## hexagonal Co2Pd (P-62m)
GGA-PBEsol results
volume: 12 Å3/atom

## orthorhombic CrRh2 (Cmcm)
r²SCAN results
volume: 13 Å3/atom

## Ga2SbAs (Cmmm)
r²SCAN results
remark: doubtful: two programs disagree under PBEsol
volume: 27 Å3/atom

## orthorhombic B5PAs2Sb2 (Imm2)
PET-OMat-S (machine-learned potential) results
volume: 15 Å3/atom

## HfAgGe2 (P4/nmm)
PET-MAD-S 1.6 (machine-learned potential) results
volume: 18 Å3/atom

## Sc2Se3 (Fddd)
MACE-MPA-0 (machine-learned potential) results
volume: 25 Å3/atom

## orthorhombic Pb4Sn2S2Te3Se (Amm2)
GGA-PBEsol results
volume: 30 Å3/atom

## orthorhombic Si3Ge5 (Amm2)
GGA-PBEsol results
volume: 23 Å3/atom

## monoclinic PdTa2S4Se2 (C2/m)
rev-vdW-DF2 results
volume: 20 Å3/atom

## rhombohedral BaPtZnIn (R3m)
MACE-MPA-0 (machine-learned potential) results
volume: 27 Å3/atom

## hexagonal Mn4AuC2As (P-6m2)
GGA-PBEsol results
volume: 11 Å3/atom

## CaPdAs (Amm2)
r²SCAN results
volume: 21 Å3/atom

## monoclinic Au2Rh2Ge2Se7S (Cm)
GGA-PBEsol results
volume: 21 Å3/atom

## trigonal Mg2Pd3Sb (P-3m1)
GGA-PBEsol results
volume: 16 Å3/atom

## HfZr4C4N (I4/mmm)
r²SCAN results
volume: 13 Å3/atom

## tetragonal MgSc2Se4 (P-42m)
r²SCAN results
volume: 29 Å3/atom